the gas-phase ion-pair formation e⁻ + VHEt3 → VHEt2⁺ (rearranged) + C2H5⁻ + e⁻; CCSD(T)//ωB97X-D3(BJ) (remark: not checked against measurements; some of this molecule's thresholds have a large triples correction; a ground state's spin is unsure); 0 K thermochemical threshold energy 8.90 eV
gaseous BCl2(hfac), name: dichloro(hexafluoroacetylacetonato)borane; ωB97M-V without VV10//ωB97X-D3(BJ) (remark: not checked against measurements); static electronic polarizability (α_xx + α_yy + α_zz)/3 16.9 Å³
low-cristobalite SiO2(101) carrying 4.9 single (Q³) SiOH groups per 100 Å², reaction O-GaEt2* + H2 → O-GaHEt* + C2H6 (co-reactant's ligand exchange; following O-H* + GaEt3 → O-GaEt2* + C2H6; the grafted Ga is bonded to one O and one OH of the surface), lateral cell size 1.63 nm²; r²SCAN+rVV10; final length of the Ga-H bond formed in the reaction 1.56 Å
N2 on CH3-precovered Ru(0001) (5.9 CH3/nm²), lateral cell area: 1.02 nm²; r²SCAN+rVV10//rev-vdW-DF2 (remark: the same calculation in rev-vdW-DF2 missed its lab check on clean surfaces); adsorption energy (negative values indicate binding) -0.99 eV; adsorption energy difference from the bare surface (positive if weaker) -0.15 eV
Pt(CH3)3Cp adsorbed on Pt(111); rev-vdW-DF2; zero-point energy change on adsorption (ΔZPE) -0.04 eV; q_Bader(ads) 0.32 e; adsorption-induced work function change at a coverage of one adsorbate per 1.29 nm² -1.77 eV; highest harmonic vibrational frequency of the adsorbate 3122 cm⁻¹
hydroxylated (-111) surface of monoclinic HfO2 with 2.3 terminal and 2.3 bridging OH groups per nm², C atom (bonded to 3 H and O; one of 3 alike) of intact adsorbed Si(nPr)(OMe)3, adsorption density 0.76 nm⁻²; HSE06 ΔSCF on r²SCAN+rVV10 geometries (remark: not checked against measurements); core-level C 1s binding-energy shift (relative to C bonded to 3 H and O in gaseous Si(nPr)(OMe)3, a mean over 3 such atoms) -0.87 eV
(-111) facet of HfF4, reaction Hf* + 4 F* + 4 Hacac(g) → Hf vacancy + Hf(acac)4(g) + 4 HF(g) at a top Hf atom (originally bonded to 6 F), A = 1.78 nm² per surface cell; ωB97M-V//r²SCAN+rVV10 (remark: r2SCAN+rVV10 missed its lab check on which materials etch); net reaction energy per atom removed 2.51 eV
amorphous In-Zn oxide (In:Zn = 1:2), O atom (neighbours Zn at 1.97 Å (which has 4 O), Zn at 2.03 Å (4 O), In at 2.11 Å (5 O), In at 2.31 Å (6 O); 2.23 Å from the defect) at an O vacancy (charge +2; the missing O was bonded to 2 In and 2 Zn; nearest metals Zn at 1.7 Å, In at 2.2 Å, In at 2.3 Å, Zn at 2.9 Å and Zn at 3.2 Å); LAK with a full core hole on r²SCAN geometries (remark: such values missed their lab check; a learned potential made the glass); change in oxygen K-edge X-ray absorption onset energy from that of the same atom without the defect -0.10 eV; change in oxygen K-edge X-ray absorption centroid energy from that of the same atom without the defect -0.17 eV
amorphous In-Ga-Zn oxide (In:Ga:Zn = 10:1:1), In atom (bonded to 6 O; 3.79 Å from the defect) at two interstitial H from a split H2 (charge 0; as one H on metal and a hydroxyl; the metals nearest to either H are In at 1.9 Å, In at 2.0 Å, In at 2.5 Å, In at 2.6 Å and In at 2.7 Å); LAK on r²SCAN geometries (remark: such values missed their lab check, which had only other elements; a learned potential made the glass); ¹¹⁵In NMR quadrupolar coupling parameter C_Q 320 MHz
HiPr-amd adsorbed on Al-terminated Ni2Al3(10-11), HiPr-amd: N,N'-diisopropylacetamidine; detailed balance with unit sticking on rev-vdW-DF2 (remark: this method missed its lab check on binding energies); common logarithm of the desorption rate coefficient k_des in s⁻¹ at 200 °C -3.2; common logarithm of the desorption rate coefficient k_des in s⁻¹ at 300 °C 1.0; common logarithm of the desorption rate coefficient k_des in s⁻¹ at 400 °C 3.9
solid Cr(py)(CO)3, crystalline molecular solid, P21/c symmetry, primitive-cell Z = 4; rev-vdW-DF2 (remark: this method missed its lab check on differences between like compounds; melting and decomposition are ignored; this method overstates metal-organics' vapor pressures, on average over tenfold; this functional's sublimation energies depend on the pseudopotentials); decadic logarithm of the saturation pressure p_sat in Pa at 25 °C -0.6; decadic logarithm of the saturation pressure p_sat in Pa at 75 °C 1.8; decadic logarithm of the saturation pressure p_sat in Pa at 125 °C 3.5; temperature at which the vapour pressure of the solid reaches 1 Torr 357 K
silicon on the hafnium site near the interface of o-Hf0.5Zr0.5O2(100) on a-SiO2, orthorhombic Hf0.5Zr0.5O2, 4.5 Å from interface 1, O CN = 7; HISS (remark: one site in one model; the same calculation in HSE06 missed its lab check); effective U for charge state -1 -0.16 eV
uncovered Re(0001) surface, reaction N2H4 → NHNH2* + H* (dissociative adsorption), lateral cell area of 1.05 nm²; transition-state theory on RPBE//r²SCAN+rVV10 (remark: r2SCAN+rVV10 missed its lab check on barriers); base-10 logarithm of the rate constant (s⁻¹) at 100 °C, with the adsorbed state as the initial state 4.4; base-10 logarithm of the rate constant (s⁻¹) at 200 °C, with the adsorbed state as the initial state 6.3; base-10 logarithm of the rate constant (s⁻¹) at 300 °C, with the adsorbed state as the initial state 7.5; base-10 logarithm of the rate constant (s⁻¹) at 400 °C, with the adsorbed state as the initial state 8.4
amorphous gallium-zinc oxide (1:2 Ga:Zn), Ga atom (with a share of the trapped electrons; neighbours O at 1.88, 1.95 and 1.97 Å; nearest metal Zn at 2.40 Å; 5.83 Å from the defect) at interstitial H (charge -1; as a hydroxyl; nearest metals Zn at 2.2 Å, Zn at 2.4 Å, Zn at 2.5 Å, Zn at 2.6 Å and Zn at 2.7 Å); r²SCAN (remark: not checked against measurements; a learned potential made the glass; metals trap two of the electrons, and in HSE06 such forms are almost never as stable as charge +1; includes a lasting rearrangement of the glass; without the cell's charged background, about 0.2 eV higher per unit of positive charge; with the core hole its sign may differ); ΔE_B(Ga 1s, initial state) with respect to the pristine-film Ga average -0.15 eV; initial-state Ga 1s core-level shift (CLS) from the same atom's binding energy in the pristine structure -0.64 eV
gaseous CrO2H2, name: dihydridodioxochromium; binary-encounter-Bethe (BEB) theory on G0W0 levels//ωB97X-D3(BJ) (remark: not checked against measurements); 200 eV total electron ionisation (EI) cross-section 6.22 Å²; 500 eV total electron ionisation (EI) cross-section 3.97 Å²; 1000 eV total electron ionisation (EI) cross-section 2.50 Å²
tetragonal perovskite lead(II) titanate, Cd_Ti; r²SCAN; Bader charge on Cd for defect charge state q = 0 1.31 e; Bader charge on Cd for defect charge state q = -2 1.29 e
H2 interstitial in amorphous Ga-Zn oxide with a cation ratio of Ga:Zn = 5:1, averaged over void-adjacent sites; HSE06 + transition-state theory with r²SCAN prefactors (remark: a learned potential made the glass; not checked against measurements); log10 of the rate per second for H2 converting to one H on a metal site and a hydroxyl, lowest-barrier path, charge 0, at 100 °C 0.5
titanium(III) nitride (space group #225), C bound to the N vacancy, C uptake from CH4 with H2 evolution, at a site bordered by 6 Ti, counting the cost of creating the vacancy by moving one N to its elemental phase; r²SCAN+rVV10 on rescaled r²SCAN geometries (remark: not checked against measurements); solution energy without ZPE correction 2.92 eV; ZPE-corrected solution energy (ZPE from r2SCAN) 2.38 eV
4H-SiC(0001):OH, with a 1:1 ratio of OH to top-layer Si atoms, ordered monolayer of the aminosilane C6H17NSi (O-H* + R-SiMe2(NMe2) → O-SiMe2R* + HNMe2, R = ethyl), 2.04 molecules/nm², 1 per cell; rev-vdW-DF2 (remark: this kind of calculation missed its lab check; on the hexagonally stacked one of this polytype's two terraces; such changes were mostly too negative; the uncoated slab has two close forms, which differ in work function); work function change upon coating (vacuum level shift, no band bending) 0.03 eV
a free-standing (101) film of 6 cation layers cut from tetragonal (P42/nmc) Hf0.5Zr0.5O2, indexed on a 3.6 × 3.6 × 5.2 Å cell, Hf and Zr in alternate planes, 1×2 cell, bare, doped with 2 Y for Hf and 1 O vacancy per 90 Å² cell, dopants in the second cation layer at the face with the lower vacuum level before doping; r²SCAN+rVV10 (remark: this method missed its lab check); Y segregation energy relative to the slab centre (negative if favourable) -0.519 eV per Y
zinc monoxide, V_O-In_Zn complex, spin-polarized, total moment 1 μB at charge state +2 and 0 μB at charge state +1; HISS (remark: one charge is never the lowest (negative U); the pair isn't bound at some charges; such values missed their lab check); E_em for electron capture at q = +2 (vertical, if radiative) 1.27 eV; vertical optical ionization energy, electron to the conduction band, initial charge state +1 3.41 eV; vertical emission energy for radiative capture of a hole by the defect in charge state +1 0.06 eV; vertical valence-band-to-defect transition energy, initial charge +2 2.19 eV
non-crystalline In–Ga–Zn oxide with [In]:[Ga]:[Zn] = 2:3:1, In atom (neighbours O at 2.10, 2.13, 2.13 and 2.16 Å; H at 1.89 Å; nearest metal In at 3.25 Å; 1.89 Å from the defect) at an O vacancy holding one H (charge -1; as H on metal; the missing O was bonded to 3 In; nearest metals In at 1.8 Å, In at 2.3 Å, In at 2.5 Å, Zn at 2.9 Å and Ga at 3.0 Å); LAK on r²SCAN geometries (remark: such values missed their lab check, which had only other elements; a learned potential made the glass; metals trap two of the electrons, and in HSE06 such forms are almost never as stable as charge +1); ¹¹⁵In NMR quadrupolar coupling parameter C_Q 189 MHz; asymmetry parameter η of the electric field gradient tensor 0.47
zincblende zinc monosulfide, Fe_Zn, chemical potentials referenced to the elemental phases; r²SCAN with HSE06 band edges (remark: not checked against measurements); defect formation energy at mid-gap 1.11 eV; defect charge state q (E_F at midgap) 0.00 e
near-interfacial V_Ge center in a GeO2-on-Ge(001) stack, 0.9 Å into the Ge from interface 1, at a site bonded to 2 Ge + 2 O; TASK (remark: one site in one model; includes a wider rearrangement of the stack; the carrier is trapped on other atoms nearby; not converged with the cell's size; the same calculation in HSE06 missed its lab check); effective U for charge state -2 0.70 eV
defect-free single crystal of body-centered cubic Mo, uniaxial tensile strain perpendicular to (332) at 0 K, no Poisson contraction or shear, minimal cell precluding slip, positive in tension; r²SCAN; normal traction at 34.5% strain 45.8 GPa; normal traction at 35.25% strain 45.7 GPa; normal traction at 36% strain 45.7 GPa; normal traction at 39% strain 45.2 GPa; normal traction at 42% strain 44.6 GPa
amorphous W72B18N10, melt-quenched; r²SCAN on PBEsol geometries (remark: a learned potential made the glass); density of states at the Fermi level 0.47 states/(eV atom)
non-crystalline In–Ga–Zn oxide with [In]:[Ga]:[Zn] = 1:4:1, Zn atom (bonded to 5 O; 3.70 Å from the defect) at interstitial H (charge -1; as a hydroxyl; nearest metals Ga at 2.5 Å, Ga at 2.6 Å, In at 2.8 Å, Ga at 2.8 Å and Ga at 3.6 Å); r²SCAN (remark: not checked against measurements; a learned potential made the glass; metals trap two of the electrons, and in HSE06 such forms are almost never as stable as charge +1; without the cell's charged background, about 0.2 eV higher per unit of positive charge; with the core hole its sign may differ); ΔE_B(Zn 1s, initial state) with respect to the pristine-film Zn average -0.23 eV; initial-state Zn 1s core-level shift (CLS) from the same atom's binding energy in the pristine structure -0.18 eV
gaseous V(tBu)Cl3, name: (tert-butyl)trichlorovanadium; binary-encounter-Bethe (BEB) theory on Hartree-Fock orbitals with an ωB97M-V threshold (remark: not checked against measurements); peak electron-impact TICS 21.7 Å²; electron energy E_max at peak ionization cross section 76 eV
the gas-phase protolysis SnCl2I2 + HI → SnClI3 + HCl; transition-state theory with Eckart tunneling on ωB97M-V//ωB97X-D3(BJ) (remark: this method missed its lab check on rates); log10 k at 100 °C (high-pressure limit, k in cm³ molecule⁻¹ s⁻¹) -25.3; log10 k at 200 °C (high-pressure limit, k in cm³ molecule⁻¹ s⁻¹) -22.9; log10 k at 300 °C (high-pressure limit, k in cm³ molecule⁻¹ s⁻¹) -21.3; log10 k at 400 °C (high-pressure limit, k in cm³ molecule⁻¹ s⁻¹) -20.1
the aqueous cleavage of the Ge-H bond of Ge(GeH3)(SiH3)2-H (a cluster model of SiGe) by F⁻, 3 further explicit waters, etchant at 1 mol/L, direct path with no adduct; r²SCAN-D4/SMD//B3LYP-D4 (remark: this method missed its lab check; the change with temperature is unreliable; ωB97M-V's barriers for Ge and SiGe are far above those from measured etch rates); log10 of the per-bond transition state theory rate in s⁻¹ at 80 °C in 1 M etchant -13.7
zircon-type hafnium(IV) silicate, V_Si-P_Si complex, charge 0, spin 1/2, about C1 symmetry, nucleus: O with 2 Hf at 1.94 to 1.97 Å, 2.5 Å from the atom with the most spin; r²SCAN on HSE06 geometries (remark: the sign means little, as η is near 1); quadrupolar coupling constant χ of oxygen-17 -0.65 MHz
gaseous NbCl4(OiPr), name: tetrachloro(isopropoxo)niobium; binary-encounter-Bethe (BEB) theory on G0W0 levels//ωB97X-D3(BJ) (remark: not checked against measurements); 12 eV total electron ionisation (EI) cross-section 0.456 Å²; 15 eV total electron ionisation (EI) cross-section 3.62 Å²; 20 eV total electron ionisation (EI) cross-section 10.3 Å²; 30 eV total electron ionisation (EI) cross-section 19.5 Å²; 50 eV total electron ionisation (EI) cross-section 26.8 Å²; 70 eV total electron ionisation (EI) cross-section 28.2 Å²